First-principles data

compound & symmetry & system & theory & remark & result \\
\hline
MgCu2-type BaPt$_{2}$ & - & (110) facet, terminated by a half-occupied layer of Pt over BaPt & r²SCAN & - & γ$_{surf}$ 1.06 J/m2 \\
Sc2CoIn & P4/mmm & (102) surface, ending in Sc over CoIn & r²SCAN & - & sphere-integrated magnetisation of the outermost cobalt atoms 1.18 μB \\
GdTa$_{0.875}$Nb$_{0.125}$O$_{4}$ & No. 15 & disordered solid solution & r²SCAN & - & ΔE$_{f}$ -3.50 eV atom⁻¹ \\
Bi$_{10}$Mo$_{3}$O$_{24}$ & No. 5 & interstitial bismuth & r2SCAN with HSE06 band edges & further charges may be stable & (5+/3+) transition level above the valence band 0.52 eV; (5+/3+) transition level below the conduction band 3.30 eV; (3+/+) transition level above the valence band 2.36 eV; (3+/+) transition level below the conduction band 1.46 eV; (+/-) transition level above the valence band 2.71 eV; (+/-) transition level below the conduction band 1.10 eV \\
SrCaSe$_{2}$ & No. 166 & (10$\bar{1}$7) facet, terminated by a half-occupied layer of Ca over Se, from the bulk band edges & HSE06 & - & ionization potential (IP) 4.91 eV \\
KGeH3 & P21/m & H vacancy & HSE06 & From another starting structure this defect rearranged the whole cell, so a lower form exists, its energies are upper limits, and its levels may be wrong & (+/0) donor level above the valence band 0.93 eV; (+/0) donor level below the conduction band 2.18 eV; (0/-) acceptor level above the valence band 2.25 eV; (0/-) acceptor level below the conduction band 0.86 eV \\
PdGeO$_{4}$ & No. 12 & arsenic substituting for germanium & r2SCAN+rVV10 with HSE06 band edges & further charges may be stable & (+/0) donor level above the valence band 2.08 eV; (+/0) donor level below the conduction band 1.04 eV \\
CaSe$_{2}$O$_{5}$ & No. 61 & yttrium substituting for calcium & r2SCAN with HSE06 band edges & - & no. of unpaired electrons for defect charge +1 0.00; no. of unpaired electrons for defect charge 0 1; no. of unpaired electrons for defect charge -3 0.00 \\